{"formula": "hydroxylated (-111) surface of monoclinic HfO2 with 2.3 terminal and 2.3 bridging OH groups per nm²", "case": "O atom (in C6H15O3Ti; bonded to C and Ti) of the adsorbed product of the step O-Ti(OiPr)3* + H2O → O-Ti(OH)(OiPr)2* + iPrOH (earlier: Ti(OiPr)4 binds at O-H and loses OiPr as iPrOH), θ = 0.76 nm⁻²", "xc": "PBEsol ΔSCF on r2SCAN+rVV10 geometries", "remark": "not checked against measurements; the product may have lower forms", "core-level O 1s binding-energy shift relative to O bonded to C and Ti in gaseous Ti(OiPr)4 [eV]": 0.00}